Computed values

bare Ru(0001) slab, Hf(NO3)4 adsorbed on a full inhibitor layer of butanethiol (bound by BuSH → C4H9S* + ½ H2; 5.7 per nm²), cell footprint 1.57 nm², gas pressure set to 10 Pa / transition-state theory on optB88-vdW//r²SCAN+rVV10 (remark: not checked against measurements; the adsorbed precursor is ionized, so this holds only at about one per cell; with estimated vibrations) / log10 of the equilibrium fractional coverage by the intact molecule, ignoring reactions (250 °C) -4.8